crystal, space group, system, method, remark, result
Al4Ga3AgCa2, #115, -, optB88-vdW, -, "near-Fermi-level density of states (DOS, window half-width ≈ 0.4 eV) 0.284 states/eV per atom"
Ga2CuTe4, #121, -, vdW-DF-C09, -, "near-Fermi-level density of states (DOS, window half-width ≈ 0.4 eV) 0.429 states/eV per atom"
Zr2TiIr2In3, Amm2, "Ta substituting for Zr, 1 in 6", GGA-PBEsol, -, "near-Fermi-level density of states (DOS, window half-width ≈ 0.4 eV) 0.513 states/eV per atom"
anti-CdI2-type Ta2C, -, -, GGA-PBEsol, -, "near-Fermi-level density of states (DOS, window half-width ≈ 0.4 eV) 0.276 states/eV per atom"
MoBaO3, #194, "Sc dopant on a Mo site, 1 out of 8", BEEF-vdW, -, "near-Fermi-level density of states (DOS, window half-width ≈ 0.4 eV) 0.395 states/eV per atom"
GaFeZr4, #124, "neutral Zr vacancy, periodic cell with 24 atoms", r²SCAN, -, "near-Fermi-level density of states (DOS, window half-width ≈ 0.4 eV) 1.077 states/eV per atom"
ZnHf2C, #11, "neutral C vacancy, periodic cell with 32 atoms", r²SCAN, -, "near-Fermi-level density of states (DOS, window half-width ≈ 0.4 eV) 0.445 states/eV per atom"
TiHfGe, #189, -, SG4, -, "near-Fermi-level density of states (DOS, window half-width ≈ 0.4 eV) 0.630 states/eV per atom"
AgAuHf, #129, -, optB88-vdW, -, "near-Fermi-level density of states (DOS, window half-width ≈ 0.4 eV) 0.404 states/eV per atom"
MoTa5C5, #1, -, r²SCAN, -, "near-Fermi-level density of states (DOS, window half-width ≈ 0.4 eV) 0.331 states/eV per atom; formation energy referenced to the C2/m phases of Mo6C5 and Ta6C5 -9.656 meV per atom"
Al13Mg3, #38, -, WC, "doubtful: the k-mesh, or the interpolation on it, may be too coarse", "near-Fermi-level density of states (DOS, window half-width ≈ 0.4 eV) 0.335 states/eV per atom"
Ga4La3Cl, #140, "Al dopant on a Ga site, 1 out of 16", AM05, -, "near-Fermi-level density of states (DOS, window half-width ≈ 0.4 eV) 0.419 states/eV per atom"